Relaxed structures from a DFT study of Mo on Si's site at the C core of the basal 90° Shockley partial in SiC (P63mc)

They can include metastable forms and reference structures, such as a clean host or a free molecule. Learned potentials proposed many of the starting structures, and made any amorphous part.

The defect in the dipole's cell (C448MoSi447, net moment 2 μB), relaxed in r2SCAN:
896
Lattice="19.5304 -20.1947 -1.4829 17.7455 20.1947 1.5496 0 0 12.3107" pbc="T T T"
C 7.006 -2.982 -0.085
Si 5.328 -2.256 -0.105
C 19.096 -17.97 -0.039
Si 20.892 -17.346 -0.041
C 20.98 -15.452 -0.015
C 15.688 -15.424 -0.017
Si 17.461 -14.801 -0.011
Si 22.772 -14.827 -0.009
C 17.498 -12.908 0.011
C 22.813 -12.921 0.019
Si 15.736 -12.276 0.013
Si 21.04 -12.286 0.018
Si 26.385 -12.307 0.041
C 10.429 -10.415 0.024
C 15.736 -10.396 0.033
C 21.051 -10.39 0.039
C 26.397 -10.391 0.05
Si 13.963 -9.779 0.034
Si 19.272 -9.76 0.04
Si 24.617 -9.745 0.048
C 8.648 -7.951 0.006
Si 10.42 -7.356 0.039
C 31.812 -5.315 0.026
Si 6.932 -4.855 -0.033
Si 28.179 -4.574 0.035
C 33.733 -2.811 -0.01
C 28.169 -2.601 0
Si 31.966 -2.149 -0.025
C 13.941 -7.9 0.053
C 19.25 -7.863 0.061
C 24.615 -7.828 0.064
C 29.973 -7.822 0.051
Si 15.697 -7.259 0.062
Si 21.022 -7.23 0.067
Si 26.399 -7.176 0.066
C 10.411 -5.507 0.065
C 15.645 -5.375 0.087
C 20.969 -5.339 0.089
C 26.383 -5.255 0.08
Si 12.139 -4.819 0.087
Si 17.393 -4.728 0.093
Si 22.738 -4.692 0.096
C 12.083 -2.934 0.137
C 17.28 -2.835 0.118
C 22.622 -2.799 0.126
Si 15.485 -2.22 0.128
Si 20.795 -2.187 0.121
Si 26.226 -2.075 0.133
C 20.58 -0.304 0.141
Si 18.775 0.323 0.132
Si 10.318 -2.411 0.159
C 15.262 -0.334 0.155
Si 13.438 0.28 0.2
Si 24.049 0.37 0.197
C 25.843 -0.22 0.302
C 9.893 -0.58 0.457
C 8.297 -0.563 1.102
C 29.62 -0.194 1.301
C 4.428 -2.883 1.443
Si 7.884 -2.395 1.441
Si 2.706 -2.217 1.447
C 2.917 -0.322 1.405
Si 4.739 0.287 1.359
Si 31.409 0.386 1.423
C 4.898 2.181 1.412
Si 6.728 2.764 1.413
Si 18.24 -17.333 1.503
C 23.652 -15.472 1.526
C 18.326 -15.441 1.524
Si 14.832 -14.776 1.526
Si 20.108 -14.812 1.528
C 14.856 -12.894 1.548
Si 7.766 -7.35 1.538
C 7.778 -5.494 1.522
C 30.997 -2.758 1.528
Si 34.666 -2.185 1.522
Si 29.208 -2.05 1.499
C 34.875 -0.292 1.485
Si 36.678 0.332 1.496
C 31.584 2.275 1.496
Si 33.358 2.882 1.509
Si 28.167 3.021 1.525
C 6.813 4.677 1.486
C 28.179 4.869 1.54
Si 8.62 5.306 1.549
Si 29.948 5.451 1.538
C 8.63 7.236 1.546
C 12.208 9.783 1.548
Si 10.43 10.442 1.542
C 15.799 12.31 1.529
C 21.099 12.283 1.533
Si 17.584 12.931 1.526
Si 22.871 12.885 1.534
Si 12.242 12.976 1.527
C 17.642 14.824 1.504
C 22.906 14.761 1.51
Si 14.098 15.486 1.501
Si 19.432 15.451 1.498
C 19.549 17.348 1.465
Si 17.806 17.995 1.466
C 20.15 -12.913 1.553
C 25.487 -12.942 1.573
Si 13.091 -12.271 1.55
Si 18.382 -12.283 1.554
Si 23.711 -12.294 1.564
C 13.088 -10.405 1.568
C 18.388 -10.394 1.575
C 23.724 -10.388 1.582
Si 11.313 -9.806 1.566
Si 16.613 -9.765 1.576
Si 21.941 -9.754 1.582
Si 27.291 -9.744 1.593
C 11.302 -7.944 1.578
C 16.588 -7.875 1.597
C 21.927 -7.85 1.602
C 27.296 -7.816 1.601
Si 13.054 -7.298 1.594
Si 18.352 -7.243 1.603
Si 23.706 -7.208 1.607
Si 29.079 -7.168 1.589
C 13.019 -5.423 1.622
C 18.296 -5.355 1.627
C 23.665 -5.309 1.628
C 29.092 -5.234 1.576
Si 9.541 -4.916 1.605
Si 14.754 -4.753 1.631
Si 20.055 -4.714 1.633
Si 30.923 -4.659 1.562
Si 25.445 -4.645 1.631
C 10.579 2.063 1.569
C 21.253 2.229 1.648
C 26.431 2.39 1.639
Si 12.34 2.778 1.64
Si 17.71 2.838 1.642
Si 22.99 2.877 1.646
C 12.248 4.679 1.603
C 17.621 4.727 1.612
C 22.924 4.761 1.611
Si 14.03 5.337 1.603
Si 19.384 5.366 1.608
Si 24.666 5.431 1.596
C 13.997 7.243 1.578
C 19.342 7.258 1.583
C 24.644 7.301 1.578
C 29.954 7.321 1.558
Si 12.209 7.871 1.568
Si 17.562 7.88 1.579
Si 22.871 7.894 1.579
Si 28.18 7.922 1.562
C 17.552 9.772 1.557
C 22.857 9.766 1.563
Si 15.777 10.408 1.55
Si 21.089 10.396 1.556
Si 26.397 10.38 1.566
C 9.555 -3.084 1.673
C 14.655 -2.861 1.665
C 19.936 -2.821 1.657
C 25.352 -2.745 1.669
Si 12.873 -2.264 1.685
Si 18.129 -2.202 1.658
Si 23.488 -2.156 1.67
C 17.926 -0.317 1.672
C 23.221 -0.279 1.722
Si 16.114 0.309 1.685
Si 21.422 0.338 1.684
C 15.949 2.202 1.652
C 12.59 -0.382 1.767
Si 10.728 0.177 1.883
Si 26.624 0.545 1.883
Si 7.432 0.177 2.741
Si 28.832 0.549 2.805
C 5.583 -0.385 2.873
C 7.511 2.05 2.944
C 19.096 -17.97 3.04
Si 20.893 -17.346 3.04
Si 6.932 -4.853 3.045
C 7.004 -2.98 2.994
Si 5.317 -2.267 2.973
C 32.235 -0.262 2.975
Si 2.063 0.319 2.955
Si 34.032 0.349 3.019
C 2.227 2.211 2.978
C 34.202 2.239 3.045
C 29.008 2.395 3.041
Si 4.038 2.825 2.971
Si 30.766 2.944 3.043
Si 5.926 5.334 3.027
C 14.974 14.842 3.043
C 20.286 14.805 3.043
Si 22.066 15.418 3.038
Si 16.776 15.465 3.038
C 16.892 17.363 3.011
C 20.98 -15.451 3.064
C 15.688 -15.424 3.061
Si 17.461 -14.801 3.066
Si 22.773 -14.827 3.07
C 17.498 -12.908 3.089
C 22.813 -12.921 3.097
Si 15.736 -12.276 3.091
Si 21.04 -12.286 3.096
Si 26.385 -12.308 3.122
C 10.429 -10.415 3.102
C 15.736 -10.396 3.111
C 21.051 -10.39 3.117
C 26.397 -10.392 3.128
Si 13.963 -9.779 3.111
Si 19.272 -9.76 3.118
Si 24.618 -9.745 3.126
C 8.648 -7.951 3.083
C 13.941 -7.9 3.13
C 19.25 -7.863 3.139
C 24.615 -7.829 3.142
C 29.973 -7.822 3.128
Si 10.42 -7.356 3.117
Si 15.697 -7.26 3.139
Si 21.022 -7.23 3.144
Si 26.399 -7.176 3.143
C 10.412 -5.507 3.142
C 31.812 -5.316 3.104
Si 28.179 -4.574 3.113
C 33.733 -2.811 3.068
C 28.169 -2.601 3.078
Si 31.966 -2.149 3.053
C 9.53 4.719 3.106
C 14.943 4.711 3.15
C 25.547 4.832 3.136
C 30.812 4.817 3.071
Si 11.331 5.312 3.13
Si 16.716 5.355 3.146
Si 22.034 5.382 3.146
Si 27.301 5.467 3.09
C 11.32 7.235 3.11
C 16.675 7.253 3.121
C 21.998 7.268 3.122
C 27.296 7.327 3.1
Si 9.531 7.867 3.093
Si 14.888 7.875 3.115
Si 20.222 7.884 3.119
Si 25.521 7.913 3.113
C 9.537 9.792 3.082
C 14.883 9.774 3.093
C 20.208 9.767 3.098
C 25.511 9.773 3.106
Si 13.106 10.419 3.086
Si 18.439 10.404 3.092
Si 23.738 10.386 3.099
C 13.126 12.331 3.069
C 18.457 12.299 3.069
C 23.739 12.259 3.079
Si 14.919 12.945 3.064
Si 20.233 12.917 3.067
C 15.646 -5.376 3.165
C 20.969 -5.339 3.167
C 26.383 -5.255 3.158
Si 12.138 -4.818 3.165
Si 17.394 -4.728 3.17
Si 22.738 -4.692 3.174
C 12.084 -2.931 3.214
C 17.281 -2.836 3.195
C 22.622 -2.799 3.204
Si 10.32 -2.398 3.238
Si 15.486 -2.221 3.206
Si 20.795 -2.187 3.199
Si 26.225 -2.075 3.21
C 15.264 -0.335 3.234
C 20.58 -0.304 3.219
Si 18.775 0.323 3.209
C 13.263 2.168 3.205
C 18.612 2.215 3.185
C 23.869 2.26 3.192
Mo 9.51 2.613 3.206
Si 15.034 2.818 3.187
Si 20.362 2.851 3.182
Si 25.571 2.971 3.175
C 20.28 4.738 3.152
Si 13.439 0.275 3.282
Si 24.049 0.37 3.275
C 25.843 -0.22 3.379
C 9.894 -0.546 3.551
C 8.302 -0.551 4.171
C 29.62 -0.194 4.379
Si 4.742 0.287 4.442
C 4.429 -2.882 4.527
Si 7.887 -2.389 4.518
Si 2.706 -2.217 4.527
C 2.919 -0.321 4.488
Si 31.409 0.387 4.5
C 4.903 2.18 4.512
Si 6.733 2.765 4.512
C 19.549 17.347 4.544
Si 17.806 17.994 4.545
C 17.999 19.89 4.518
Si 18.24 -17.333 4.581
C 23.651 -15.471 4.606
C 18.326 -15.441 4.602
Si 14.832 -14.776 4.603
Si 20.107 -14.812 4.606
C 14.856 -12.894 4.626
C 20.15 -12.913 4.63
Si 13.091 -12.271 4.628
Si 18.382 -12.282 4.632
Si 23.71 -12.294 4.642
C 13.088 -10.405 4.646
Si 11.313 -9.806 4.644
Si 7.767 -7.35 4.616
C 7.779 -5.494 4.599
Si 30.923 -4.659 4.639
C 30.997 -2.758 4.605
Si 34.666 -2.185 4.6
Si 29.208 -2.05 4.577
C 34.876 -0.292 4.563
Si 36.678 0.333 4.575
C 31.584 2.275 4.574
Si 33.358 2.882 4.586
Si 28.166 3.021 4.602
C 6.814 4.676 4.566
C 28.179 4.869 4.618
Si 8.623 5.303 4.638
Si 29.948 5.451 4.615
C 8.631 7.235 4.638
C 29.954 7.321 4.636
Si 12.209 7.871 4.647
Si 28.18 7.922 4.64
C 12.208 9.783 4.629
C 17.551 9.771 4.634
C 22.857 9.766 4.64
Si 10.43 10.441 4.62
Si 15.777 10.408 4.628
Si 21.089 10.396 4.633
Si 26.397 10.381 4.644
C 15.799 12.31 4.607
C 21.099 12.283 4.611
Si 17.583 12.931 4.604
Si 22.871 12.886 4.612
Si 12.242 12.976 4.605
C 17.642 14.824 4.581
C 22.906 14.762 4.588
Si 19.432 15.45 4.577
Si 14.098 15.486 4.579
C 25.485 -12.944 4.652
C 18.388 -10.394 4.652
C 23.724 -10.388 4.66
Si 16.613 -9.765 4.654
Si 21.941 -9.754 4.66
Si 27.291 -9.744 4.67
C 11.302 -7.944 4.655
C 16.588 -7.875 4.675
C 21.928 -7.85 4.68
C 27.296 -7.816 4.678
Si 13.054 -7.298 4.671
Si 18.352 -7.243 4.681
Si 23.706 -7.209 4.685
Si 29.079 -7.169 4.666
C 13.02 -5.424 4.699
C 18.296 -5.356 4.705
C 23.665 -5.31 4.706
C 29.092 -5.234 4.654
Si 9.541 -4.915 4.68
Si 14.755 -4.755 4.709
Si 20.055 -4.714 4.71
Si 25.445 -4.645 4.709
C 9.556 -3.081 4.747
C 14.659 -2.865 4.743
C 19.937 -2.821 4.735
C 25.352 -2.745 4.746
Si 18.129 -2.202 4.736
Si 23.488 -2.156 4.748
C 15.95 2.202 4.732
C 21.253 2.229 4.725
C 26.431 2.39 4.716
Si 17.71 2.838 4.72
Si 22.99 2.877 4.724
C 12.246 4.673 4.682
C 17.621 4.727 4.69
C 22.924 4.761 4.689
Si 14.029 5.334 4.682
Si 19.384 5.366 4.686
Si 24.666 5.432 4.674
C 13.997 7.242 4.657
C 19.342 7.258 4.661
C 24.644 7.301 4.655
Si 17.562 7.88 4.657
Si 22.871 7.895 4.657
Si 12.878 -2.27 4.765
C 17.927 -0.317 4.75
C 23.221 -0.279 4.8
Si 16.115 0.308 4.764
Si 21.422 0.338 4.762
Si 12.352 2.768 4.752
C 12.601 -0.395 4.85
C 10.623 2.028 4.869
Si 10.745 0.155 5.013
Si 26.624 0.545 4.961
Si 7.491 0.206 5.818
C 5.616 -0.361 5.949
Si 28.832 0.549 5.883
Si 5.329 -2.256 6.05
Si 2.064 0.32 6.035
C 7.691 2.105 6.029
C 19.096 -17.97 6.118
Si 20.892 -17.345 6.118
C 20.979 -15.45 6.142
C 15.687 -15.424 6.138
Si 17.46 -14.801 6.144
Si 22.772 -14.826 6.148
Si 6.933 -4.854 6.122
C 7.008 -2.98 6.07
C 33.733 -2.811 6.145
Si 31.966 -2.149 6.13
C 32.235 -0.262 6.053
Si 34.032 0.349 6.097
C 2.227 2.212 6.06
C 34.201 2.239 6.123
C 29.008 2.395 6.119
Si 4.037 2.826 6.056
Si 30.766 2.944 6.12
C 30.812 4.817 6.148
Si 5.926 5.334 6.107
C 13.127 12.331 6.147
C 18.457 12.299 6.147
Si 14.92 12.945 6.142
Si 20.233 12.917 6.145
C 14.974 14.842 6.121
C 20.286 14.805 6.121
Si 22.066 15.418 6.119
Si 16.776 15.465 6.116
C 16.892 17.363 6.09
C 17.498 -12.907 6.166
C 22.812 -12.92 6.175
Si 15.736 -12.276 6.168
Si 21.04 -12.286 6.174
Si 26.388 -12.313 6.198
C 10.429 -10.415 6.179
C 15.736 -10.396 6.188
C 21.051 -10.39 6.194
C 26.399 -10.395 6.205
Si 13.963 -9.779 6.189
Si 19.272 -9.76 6.196
Si 24.619 -9.747 6.203
C 8.648 -7.952 6.161
C 13.941 -7.9 6.208
C 19.25 -7.863 6.217
C 24.615 -7.83 6.22
C 29.973 -7.822 6.206
Si 10.42 -7.357 6.194
Si 15.697 -7.259 6.217
Si 21.022 -7.23 6.222
Si 26.399 -7.176 6.221
C 10.411 -5.507 6.219
C 15.646 -5.376 6.244
C 20.969 -5.339 6.244
C 26.383 -5.255 6.236
C 31.812 -5.315 6.181
Si 12.139 -4.821 6.243
Si 17.394 -4.728 6.248
Si 28.179 -4.574 6.191
C 28.169 -2.601 6.156
Si 9.563 2.692 6.249
C 9.533 4.627 6.194
C 14.945 4.711 6.229
C 20.28 4.738 6.23
C 25.547 4.832 6.214
Si 11.326 5.297 6.209
Si 16.717 5.355 6.224
Si 22.034 5.382 6.224
Si 27.302 5.467 6.168
C 11.312 7.222 6.186
C 16.675 7.253 6.199
C 21.998 7.268 6.2
C 27.296 7.327 6.177
Si 9.531 7.871 6.173
Si 14.888 7.874 6.193
Si 20.222 7.884 6.197
Si 25.521 7.913 6.19
C 9.538 9.793 6.161
C 14.883 9.774 6.171
C 20.208 9.767 6.176
C 25.512 9.773 6.184
Si 13.106 10.419 6.164
Si 18.439 10.404 6.17
Si 23.738 10.386 6.176
C 23.739 12.259 6.157
Si 22.738 -4.693 6.251
C 12.085 -2.938 6.293
C 17.281 -2.836 6.274
C 22.622 -2.799 6.282
Si 10.32 -2.417 6.323
Si 15.487 -2.221 6.284
Si 20.795 -2.187 6.277
Si 26.225 -2.075 6.288
C 15.267 -0.336 6.314
C 20.58 -0.304 6.296
Si 18.776 0.323 6.288
C 13.284 2.169 6.298
C 18.613 2.215 6.264
C 23.869 2.26 6.269
Si 15.043 2.82 6.272
Si 20.363 2.851 6.259
Si 25.572 2.971 6.253
Si 13.445 0.275 6.363
Si 24.049 0.37 6.352
C 25.843 -0.22 6.457
C 9.9 -0.589 6.627
C 8.31 -0.561 7.252
C 29.619 -0.194 7.457
Si 4.756 0.292 7.516
C 4.434 -2.876 7.601
Si 7.887 -2.394 7.597
Si 2.71 -2.214 7.603
C 2.927 -0.318 7.563
C 34.876 -0.291 7.641
Si 31.409 0.387 7.578
C 4.935 2.184 7.579
Si 6.778 2.77 7.586
C 6.82 4.678 7.644
C 19.549 17.348 7.623
Si 17.806 17.995 7.623
C 18 19.891 7.596
Si 18.238 -17.332 7.658
C 23.654 -15.47 7.681
C 18.325 -15.441 7.679
Si 14.832 -14.776 7.681
Si 20.106 -14.811 7.683
C 14.856 -12.894 7.704
C 20.149 -12.912 7.708
C 25.487 -12.944 7.729
Si 13.091 -12.271 7.706
Si 18.381 -12.282 7.709
Si 23.711 -12.294 7.72
C 13.088 -10.405 7.723
C 18.388 -10.394 7.73
C 23.725 -10.388 7.737
Si 11.313 -9.806 7.721
Si 16.613 -9.765 7.732
Si 21.942 -9.754 7.738
Si 27.291 -9.745 7.748
C 11.302 -7.945 7.733
Si 7.766 -7.352 7.694
Si 13.054 -7.299 7.749
Si 29.079 -7.168 7.744
C 7.777 -5.497 7.677
C 29.092 -5.234 7.731
Si 30.923 -4.659 7.717
C 30.997 -2.758 7.683
Si 34.666 -2.185 7.678
Si 29.208 -2.05 7.654
Si 36.678 0.333 7.653
C 31.584 2.275 7.651
Si 33.357 2.882 7.664
Si 28.166 3.021 7.68
C 28.179 4.869 7.695
Si 8.628 5.289 7.713
Si 29.948 5.451 7.693
C 8.636 7.221 7.709
C 13.994 7.24 7.734
C 19.342 7.258 7.739
C 24.645 7.301 7.733
C 29.954 7.321 7.714
Si 12.206 7.865 7.724
Si 17.562 7.88 7.734
Si 22.871 7.894 7.735
Si 28.18 7.922 7.718
C 12.207 9.78 7.705
C 17.552 9.771 7.712
C 22.857 9.766 7.718
Si 10.431 10.442 7.698
Si 15.777 10.408 7.706
Si 21.089 10.397 7.711
Si 26.397 10.38 7.721
C 15.8 12.31 7.685
C 21.099 12.283 7.689
Si 17.584 12.931 7.682
Si 22.871 12.886 7.69
Si 12.242 12.976 7.683
C 17.642 14.824 7.659
C 22.907 14.762 7.666
Si 14.098 15.486 7.657
Si 19.432 15.451 7.655
C 16.588 -7.875 7.753
C 21.928 -7.85 7.757
C 27.296 -7.817 7.756
Si 18.352 -7.243 7.759
Si 23.707 -7.209 7.762
C 13.02 -5.425 7.778
C 18.296 -5.355 7.783
C 23.665 -5.31 7.783
Si 9.54 -4.922 7.761
Si 14.753 -4.753 7.787
Si 20.055 -4.714 7.788
Si 25.445 -4.645 7.786
C 9.553 -3.094 7.829
C 14.653 -2.86 7.82
C 19.937 -2.821 7.813
C 25.352 -2.745 7.824
Si 12.87 -2.262 7.841
Si 18.129 -2.202 7.814
Si 23.488 -2.156 7.825
C 17.927 -0.317 7.829
Si 16.116 0.308 7.843
Si 21.423 0.338 7.839
C 10.518 2.082 7.832
C 15.955 2.202 7.814
C 21.254 2.229 7.803
C 26.431 2.39 7.794
Si 12.316 2.767 7.81
Si 17.713 2.838 7.801
Si 22.991 2.877 7.802
C 12.242 4.671 7.759
C 17.621 4.727 7.768
C 22.924 4.761 7.766
Si 14.026 5.331 7.759
Si 19.384 5.366 7.764
Si 24.666 5.432 7.752
C 12.583 -0.378 7.925
C 23.222 -0.279 7.877
Si 26.624 0.545 8.039
Si 10.708 0.181 8.059
Si 7.492 0.206 8.901
C 5.618 -0.36 9.027
Si 28.832 0.549 8.96
C 7.008 -2.981 9.149
Si 5.33 -2.254 9.128
C 32.234 -0.262 9.13
Si 2.069 0.321 9.11
C 7.684 2.105 9.117
C 2.235 2.213 9.132
Si 4.051 2.827 9.126
C 19.095 -17.97 9.192
Si 20.891 -17.345 9.191
C 20.979 -15.45 9.217
C 15.687 -15.424 9.216
Si 17.46 -14.801 9.222
Si 22.772 -14.825 9.224
C 17.498 -12.907 9.244
Si 15.736 -12.276 9.246
C 8.648 -7.952 9.239
Si 6.933 -4.854 9.201
C 33.733 -2.811 9.223
C 28.169 -2.601 9.233
Si 31.965 -2.149 9.208
Si 34.032 0.349 9.174
C 34.2 2.24 9.2
C 29.008 2.395 9.197
Si 30.766 2.944 9.198
C 30.812 4.817 9.226
Si 5.928 5.334 9.184
Si 27.302 5.467 9.246
Si 9.531 7.868 9.248
C 9.538 9.791 9.237
C 14.883 9.773 9.248
Si 13.106 10.418 9.241
Si 18.439 10.404 9.247
C 13.127 12.33 9.224
C 18.457 12.3 9.224
C 23.739 12.258 9.234
Si 14.92 12.945 9.22
Si 20.234 12.918 9.223
C 14.974 14.841 9.199
C 20.288 14.807 9.199
Si 22.068 15.421 9.195
Si 16.776 15.465 9.194
C 16.892 17.363 9.168
C 22.812 -12.92 9.252
Si 21.04 -12.286 9.251
Si 26.387 -12.312 9.275
C 10.429 -10.415 9.257
C 15.736 -10.396 9.266
C 21.051 -10.39 9.272
C 26.399 -10.394 9.283
Si 13.963 -9.779 9.267
Si 19.272 -9.76 9.273
Si 24.618 -9.746 9.281
C 13.941 -7.9 9.286
C 19.25 -7.863 9.294
C 24.615 -7.829 9.297
C 29.973 -7.822 9.283
Si 10.42 -7.358 9.272
Si 15.696 -7.259 9.295
Si 21.022 -7.23 9.3
Si 26.399 -7.176 9.298
C 10.412 -5.51 9.298
C 15.645 -5.375 9.321
C 20.969 -5.339 9.322
C 26.383 -5.255 9.313
C 31.812 -5.315 9.259
Si 12.139 -4.82 9.32
Si 17.393 -4.728 9.326
Si 22.738 -4.692 9.329
Si 28.179 -4.574 9.268
C 18.616 2.215 9.342
C 23.869 2.26 9.347
Si 9.545 2.694 9.302
Si 15.029 2.818 9.343
Si 20.365 2.852 9.337
Si 25.572 2.971 9.331
C 9.528 4.628 9.272
C 14.941 4.71 9.305
C 20.281 4.738 9.307
C 25.547 4.832 9.291
Si 11.323 5.297 9.288
Si 16.715 5.354 9.301
Si 22.034 5.382 9.301
C 11.312 7.221 9.265
C 16.674 7.252 9.276
C 21.998 7.268 9.277
C 27.296 7.327 9.255
Si 14.887 7.873 9.27
Si 20.222 7.884 9.274
Si 25.521 7.913 9.268
C 20.208 9.767 9.254
C 25.511 9.773 9.261
Si 23.738 10.385 9.254
C 12.083 -2.934 9.37
C 17.279 -2.835 9.351
C 22.622 -2.799 9.359
Si 10.318 -2.41 9.394
Si 15.484 -2.219 9.361
Si 20.796 -2.187 9.354
Si 26.226 -2.075 9.366
C 15.26 -0.334 9.39
C 20.581 -0.304 9.374
Si 13.433 0.279 9.437
Si 18.777 0.323 9.366
Si 24.049 0.37 9.43
C 13.254 2.17 9.361
C 25.843 -0.22 9.535
C 9.896 -0.577 9.693
C 8.307 -0.559 10.334
C 29.619 -0.194 10.534
C 2.926 -0.319 10.64
Si 4.754 0.292 10.594
Si 18.24 -17.333 10.735
C 4.433 -2.877 10.678
Si 7.887 -2.393 10.675
Si 2.709 -2.215 10.681
Si 29.208 -2.05 10.732
C 34.875 -0.291 10.718
Si 36.678 0.333 10.728
Si 31.409 0.387 10.656
C 4.931 2.184 10.656
C 31.584 2.275 10.729
Si 6.772 2.769 10.663
Si 33.357 2.882 10.742
C 6.818 4.678 10.722
C 17.643 14.824 10.737
C 22.907 14.763 10.743
Si 14.097 15.486 10.734
Si 19.433 15.451 10.732
C 19.551 17.349 10.7
Si 17.808 17.995 10.7
C 18.003 19.891 10.673
C 23.65 -15.47 10.757
C 18.325 -15.441 10.757
Si 14.832 -14.776 10.759
Si 20.107 -14.812 10.761
C 14.856 -12.894 10.781
C 20.15 -12.913 10.785
C 25.485 -12.942 10.805
Si 13.091 -12.271 10.783
Si 18.382 -12.282 10.787
Si 23.71 -12.293 10.797
C 13.088 -10.405 10.801
C 18.388 -10.394 10.808
C 23.724 -10.388 10.815
Si 11.313 -9.806 10.8
Si 16.613 -9.765 10.809
Si 21.941 -9.754 10.815
Si 27.291 -9.744 10.826
C 11.302 -7.945 10.812
C 16.588 -7.875 10.83
C 21.928 -7.85 10.835
C 27.296 -7.816 10.833
Si 7.766 -7.352 10.771
Si 13.054 -7.298 10.827
Si 18.352 -7.243 10.836
Si 23.706 -7.208 10.84
Si 29.079 -7.169 10.821
C 7.778 -5.496 10.754
C 29.092 -5.234 10.809
Si 9.54 -4.919 10.837
Si 30.923 -4.659 10.795
C 30.997 -2.758 10.761
Si 34.666 -2.185 10.755
Si 28.166 3.021 10.758
C 12.24 4.673 10.838
C 17.621 4.727 10.845
C 22.924 4.761 10.844
C 28.179 4.869 10.773
Si 8.625 5.293 10.789
Si 14.025 5.332 10.837
Si 19.384 5.366 10.841
Si 24.666 5.432 10.829
Si 29.948 5.451 10.771
C 8.635 7.224 10.785
C 13.994 7.24 10.812
C 19.342 7.258 10.816
C 24.645 7.301 10.811
C 29.954 7.32 10.791
Si 12.205 7.866 10.802
Si 17.562 7.88 10.811
Si 22.871 7.894 10.813
Si 28.18 7.922 10.795
C 12.207 9.78 10.782
C 17.552 9.772 10.79
C 22.857 9.766 10.796
Si 10.43 10.442 10.775
Si 15.777 10.408 10.783
Si 21.089 10.397 10.789
Si 26.397 10.38 10.799
C 15.8 12.31 10.762
C 21.099 12.283 10.766
Si 17.584 12.932 10.759
Si 22.871 12.886 10.768
Si 12.242 12.976 10.76
C 13.019 -5.424 10.855
C 18.296 -5.355 10.86
C 23.665 -5.309 10.861
Si 14.752 -4.752 10.864
Si 20.055 -4.714 10.866
Si 25.445 -4.645 10.864
C 9.554 -3.09 10.903
C 14.652 -2.859 10.898
C 19.936 -2.821 10.89
C 25.352 -2.745 10.902
Si 12.868 -2.26 10.919
Si 18.129 -2.202 10.891
Si 23.488 -2.156 10.903
C 17.926 -0.317 10.905
Si 16.114 0.309 10.918
Si 21.423 0.338 10.917
C 10.511 2.086 10.879
C 15.951 2.202 10.884
C 21.254 2.229 10.881
C 26.431 2.39 10.872
Si 12.311 2.77 10.884
Si 17.711 2.838 10.874
Si 22.991 2.877 10.88
C 12.579 -0.376 11.002
C 23.222 -0.279 10.955
Si 10.704 0.186 11.131
Si 26.624 0.545 11.116
Si 7.487 0.206 11.98
Si 28.832 0.549 12.038
C 5.613 -0.362 12.106
C 32.235 -0.262 12.208
Si 2.063 0.32 12.185
C 7.677 2.106 12.194
C 2.225 2.212 12.205
Si 4.034 2.827 12.196
C 16.892 17.363 12.244
Si 34.032 0.349 12.252
C 34.201 2.239 12.278
C 29.008 2.395 12.275
Si 30.766 2.944 12.276
C 9.527 4.636 12.346
C 30.812 4.817 12.304
Si 5.924 5.335 12.261
Si 27.302 5.467 12.323
C 11.311 7.224 12.344
C 27.296 7.327 12.333
Si 9.53 7.873 12.324
Si 14.888 7.875 12.347
Si 25.521 7.913 12.346
C 9.538 9.794 12.313
C 14.884 9.774 12.325
C 20.208 9.767 12.331
C 25.512 9.773 12.339
Si 13.106 10.419 12.318
Si 18.439 10.404 12.325
Si 23.738 10.385 12.332
C 13.127 12.331 12.301
C 18.457 12.299 12.302
C 23.739 12.258 12.312
Si 14.92 12.945 12.297
Si 20.233 12.918 12.3
C 14.974 14.842 12.276
C 20.287 14.807 12.276
Si 22.068 15.421 12.273
Si 16.776 15.465 12.271
C 13.271 2.173 12.427
C 18.612 2.215 12.418
C 23.87 2.26 12.425
Si 9.54 2.707 12.358
Si 15.037 2.82 12.415
Si 20.363 2.851 12.415
Si 25.572 2.971 12.409
C 14.944 4.712 12.382
C 20.28 4.738 12.385
C 25.547 4.832 12.369
Si 11.324 5.3 12.366
Si 16.716 5.355 12.378
Si 22.034 5.382 12.379
C 16.675 7.253 12.353
C 21.998 7.268 12.355
Si 20.222 7.884 12.352
C 17.999 19.89 13.749
